non-crystalline In–Ga–Zn oxide with [In]:[Ga]:[Zn] = 2:2:1, O atom (bonded to 1 In, 2 Ga and 1 Zn at 1.87 to 2.17 Å), defect-free, quenched sample 5 by r²SCAN with semicore states (remark: such values missed their lab check; a learned potential made the glass) → quadrupole coupling C_Q of ¹⁷O 2.63 MHz
a-InGaZnO4 model prepared by cooling at 270 K/ps, O atom (bonded to 1 Ga and 2 Zn; to 1 Ga and 3 Zn without the defect; 2.93 Å from the defect) at an O vacancy (charge +2; the missing O was bonded to 1 In and 2 Zn; nearest metals Zn at 2.6 Å, Zn at 2.7 Å, In at 3.1 Å, Zn at 3.5 Å and Ga at 3.6 Å) by DFT-r2SCAN (remark: such values missed their lab check; a learned potential made the glass; includes a lasting rearrangement of the glass) → quadrupole coupling C_Q of ¹⁷O 4.80 MHz, field-gradient asymmetry η 0.81